DFT results

ZrPtPd2 in Cmcm / LDA (remark: doubtful: it includes the strain energy of another functional's geometry) / E_f -0.95 eV per atom
CsKNaLiTe2 in Pmm2 / PBEsol / volume 34.7 Å³ per atom
NbPtIn in F-43m / SCAN (remark: doubtful) / directionally averaged hole effective mass (harmonic mean) 0.260 m0
Sc₂TiGa in No. 123 / PBEsol / DOS near E_F (about ±0.2 eV) 0.962 states/eV per atom / mean Fermi velocity ⟨v_F⟩ 2.832 10⁵ m/s / G_Hill 48.85 GPa / polycrystalline Young's modulus (Hill) 122.9 GPa / C11 144.8 GPa / C12 31.56 GPa
Ni₂AgSn in No. 194, cell parameters taken from Ni₂InSn / BEEF-vdW / DOS near E_F (about ±0.2 eV) 0.677 states/eV per atom
Rb₂MgSiSe₄ in No. 121 / HSE06 / density 3.824 g/cm³ / average nearest-neighbor distance 2.599 Å / a 8.366 Å / lattice constant c 6.690 Å / average first-shell bond length around the Se site 2.298 Å
Ti6Mn3Al2Tl in Cmmm, on the lattice of Ti6Mn3TlIn2 / r2SCAN / minimum optical phonon frequency ω_min at the Γ point (imaginary modes negative) 88.75 1/cm
ScNb₂B₄ in No. 71 / r2SCAN / a 3.129 Å / b-axis length 3.385 Å / lattice constant c 14.20 Å / density 6.051 g/cm³ / average nearest-neighbor distance 2.091 Å
Ca4BiTe2Br in I4/mmm, at 2 GPa / PBEsol0 / computed bandgap 2.13 eV
Be₂CuAlTe₄ in No. 121, at 1.5 GPa / HISS / volume 24.2 Å³ per atom
Zr₂Pt₂GeSn in No. 160 / r2SCAN / volume 20.6 Å³ per atom
HfNi₅ in No. 65 / HSE06 / volume 11.9 Å³ per atom
Na₂CdZnP₂ in No. 187 / HSE06 / volume 21.8 Å³ per atom
GeSi5 in Imm2, +2% uniaxial strain along [001] / r2SCAN / computed minimum direct energy gap 1.333 eV
HfSe2 in R-3m, +3% biaxial strain in the (0001) plane, other dimensions held / rev-vdW-DF2 / ΔE vs. the undeformed cell 18.28 meV atom⁻¹ / mean in-plane stress σ_∥ (positive = tensile) 3.603 GPa
ScRu₃C in No. 221 / MACE-MPA-0 (machine-learned potential) (remark: without LO-TO splitting) / maximum zone-center phonon frequency (no LO-TO splitting) 439 1/cm
ZrAg₅ in No. 189 / r2SCAN / DOS near E_F (about ±0.2 eV) 0.628 states/eV per atom / direction-averaged Drude plasma frequency 4.701 eV / intraband plasma frequency ω_p (E ∥ ab) 5.034 eV / c-axis Drude plasma frequency 3.952 eV / orientationally averaged ρλ figure of merit 11.76 10⁻¹⁶ Ω m² / (ρλ)_ab 10.67 10⁻¹⁶ Ω m²
CaPb₃Ga₄O₁₀ in No. 1 / WC (remark: doubtful: it includes the strain energy of another functional's geometry) / Ca₂Ga₂O₅–Pb₂Ga₂O₅ mixing energy (Ima2 endmembers as reference) 3.734 meV atom⁻¹
GeSi7 in R3 / GFN1-xTB (tight binding) / DOS near E_F (about ±0.2 eV) 0.146 states/eV per atom
Hg₂SnPbP₄ in No. 82 / LDA / volume 25.3 Å³ per atom
trigonal LiNbO₃, uniaxial [0001] strain of -1.2% / PBEsol / ΔE vs. the undeformed cell 0.938 meV atom⁻¹ / uniaxial stress (tension positive) -2.371 GPa
PbZn2HgSe2Te2 in Cm / LDA / minimum optical phonon frequency ω_min at the Γ point (imaginary modes negative) 22.41 1/cm
HfPdGe in F-43m / vdW-DF2 / minimum optical phonon frequency ω_min at the Γ point (imaginary modes negative) 146.0 1/cm
Sc₂AlN₃ in No. 139, uniaxial [001] strain of +2.25% / QSGW / computed bandgap 1.85 eV